Simulation summary

crystal; space group; functional; calculated band-gap energy [eV]; observed
tetragonal Tl2ZnSnSe4; I-42m, no. 121; r2SCAN+rVV10; 0.78; -
triclinic Hg2O (mercury(I) oxide); P-1, no. 2; HSE06 hybrid DFT; 0.52; -
rhombohedral BaSrNCl; R-3m, no. 166; HSE06 hybrid DFT; 2.36; -
Hg3ZnTe4; I-42m; HSE06 hybrid DFT; 0.47; -
monoclinic ordered Lu2W1.5Mo1.5O12; C2, no. 5; DD-RSH-CAM with spin-orbit coupling; 6.01; -
triclinic TlSbSe2; P-1, no. 2; HSE06 hybrid DFT; 1.40; TlSbSe2 (monoclinic, P21): band gap 0.82 eV (single crystal)
hexagonal PbF2 (lead(II) fluoride); P-62m, no. 189; HSE06 hybrid DFT; 4.43; PbF2 (cubic, Fm-3m): band gap 5.0 eV
thortveitite-type Mg2As2O7; C2/m; HSE06 hybrid DFT; 5.58; -
orthorhombic Cs2Ag2ZrTe4; C222, no. 21; DFT (PBE); 1.49; -
monoclinic LaSc(BO3)2; C2, no. 5; HSE06 hybrid DFT; 6.27; -
tetragonal KCd4P3; P4/mmm, no. 123; r2SCAN meta-GGA; 0.70; -
orthorhombic Be(NH2)Br; P222_1, no. 17; HSE06 hybrid DFT; 6.14; -